Computed values

Q: What does RPBE give for a regular Si-Si bond near the SiO2/strained-Si0.5Ge0.5(001) interface (lattice-matched in plane to Si) (1.6 Å into the Si0.5Ge0.5 from interface 1, total charge 0, reaction: among the atoms of Si-Si + H2O, a step that breaks Si-Si and O-H and forms Si-O, Si-H and Si-O) (remark: one path at one site in one model; a more direct path may be much lower; not checked against measurements)?
A: The transition-state energy relative to the isolated neutral site and gas-phase H2O is 2.68 eV.

Task: estimate the ωB97M-V/SMD//B3LYP-D4 with 12 explicit outer waters and a learned potential's vibrations result for the aqueous conversion of [Ti(C2H3O2)(OH)3(H2O)] (octahedral, singlet, ligand bound by 2 carboxyl O) to [Ti(C2H3O2)(OH)3(H2O)2] (octahedral, singlet, ligand bound by 1 carboxyl O) (balanced by liquid water; ligand, in any protonation state: acetate) (remark: not checked against measurements; unsure by about 10 kJ/mol).
Answer: ΔG°(25 °C) 6.0 kJ/mol

Task: estimate the r2SCAN result for a Ni dopant on an Al site in rhombohedral AlF3 (remark: this charge state isn't settled).
Answer: Q_Bader(Ni), q = 0 1.93 e

Q: What does ωB97M-V//ωB97X-D3(BJ) give for gaseous Rh(Me-amd)2⁺ (singlet, cation of: bis(N,N'-dimethylacetamidinato)rhodium) (remark: a ground state's spin is unsure; spin-contaminated)?
A: The singlet-to-triplet electronic energy change is 0.03 eV.